harmonic transition-state theory on RPBE//rev-vdW-DF2 gives the reaction Ru(acac)3* → Ru(acac)2* + acac* on Al-terminated RuAl(100) precovered with 4.3 C2H5 per nm² (1.61 nm² cell, acac: acetylacetonate) (remark: a lower path may have been missed; only an estimate, as no saddle converged; may be too fast, as any rise to the separated fragments isn't counted; the reactant is unbound in this method, so this means little) a log10 of the forward rate constant in s⁻¹ (200 °C) of -7.6, a log10 of the forward rate constant in s⁻¹ (300 °C) of -4.0 and a log10 of the forward rate constant in s⁻¹ (400 °C) of -1.5.